Simulation summary

r2SCAN+rVV10 predicts that ZnAlPO (P1, #1) has a formation energy from the elements of -1.52 eV atom⁻¹.
r2SCAN+rVV10 predicts that Pd5Te3 (C2, #5) has a formation energy from the elements of -0.36 eV atom⁻¹.